DFT results

crystal	symmetry	case	theory	remark	result
SrZn2P2	P-3m1	at 12 GPa	PBEsol	-	change in volume -12.03 %
ReTi<sub>2</sub>Hf	Immm, no. 71	-	PBEsol	-	volume 17.0 Å³ per atom
AuCs<sub>2</sub>I	P4/mmm, no. 123	-	SevenNet-l3i5 (machine-learned potential)	-	shear modulus (Hill average) 4.56 GPa; Young's modulus (Hill average) 12.18 GPa; elastic constant C11 20.19 GPa; elastic constant C12 7.91 GPa; elastic constant C13 8.28 GPa; elastic constant C33 22.31 GPa
Ag2ZnSiSSe3	Cm	-2.4% biaxial strain in the (100) plane, other dimensions held	HSE06	without LO-TO splitting	highest zone-center phonon frequency 500 cm⁻¹
C<sub>2</sub>F<sub>4</sub>	P2<sub>1</sub>/c, no. 14	-	DSH	-	calculated smallest direct gap 9.923 eV
Ti4AlC2S	P-6m2	-	HSE12s	without LO-TO splitting	highest zone-center phonon frequency 661 cm⁻¹
W3NbC4	P-6m2	-	mBEEF	-	calculated band gap 0.00 eV
AuPtRhLu	Pmmm, no. 47	-	PBEsol	-	density of states within about 0.2 eV of the Fermi level 0.789 states/eV per atom; mean Fermi velocity 3.334 10⁵ m/s; shear modulus (Hill average) 82.64 GPa; Young's modulus (Hill average) 215.7 GPa; Poisson's ratio (Hill average) 0.305; longitudinal speed of sound in a polycrystal 4.179 km/s